According to r2SCAN+rVV10, the reaction SiH2I2(g) → SiH2I* + I* (dissociative adsorption) at two bonded surface atoms (bare Si and bare Si) on otherwise H-covered Si(110) (1.25 nm² cell) (remark: this method missed its lab check on barriers; no saddle was found; the barrier from the intact adsorbed state is unknown) has an activation barrier (from the start of the path) of 0.00 eV.

At the r2SCAN+rVV10 level, the etch step (*O)2SiF2 + H2S(g) → (*O)SiF2(SH) + *OH (H2S breaking the Si-O back bond; once the site has reacted with 1 HF) on amorphous SiO2 with 4.1 OH per nm² (at the Si that starts bonded to F at 1.57, F at 1.58, O at 1.60 and O at 1.61 Å, whose 1.61 Å bond breaks, 1.45 nm² cell) (remark: this method missed its lab check on barriers; one patch of a glass that a learned potential made; one site of one small amorphous model; the surface is metastable, as it has a lower form) shows an activation barrier (from the adsorbed state) of 1.66 eV, a transition-state energy (relative to the separated reactants) of 1.26 eV and a reverse barrier of 0.97 eV.